Calculated properties

In2Ga4Sb5P (Cm) by DFT-HSE06 → calculated Eg 0.2 eV
bixbyite Al2O3 by DFT-r2SCAN → calculated direct band gap 6.340 eV; vs experimental value: Al2O3 (α (sapphire), R-3c): band gap = 8.8 eV
RhCoTa (#12), -0.5% (001) biaxial strain by DFT-r2SCAN (remark: without LO-TO splitting) → highest optical phonon frequency at Γ 259 cm^-1
SrV2PdSe8 (P-3) by r2SCAN+D3(BJ) → calculated direct band gap 0.522 eV
ZrHf2S6 (#8) by GW (G0W0@r2SCAN) → calculated Eg 1.9 eV
CdCaC4N4S4 (#5) by DFT-PBEsol → θD^el 192.2 K
Hg3Cd3SeTe5 (#25) by r2SCAN+D4 (remark: doubtful: the gap is so narrow that the bands may be inverted) → average electron effective mass 0.02 m0
MnK2Cl4Br2 (#139) by EV93 → magnetic moment 0.3 Bohr magnetons per atom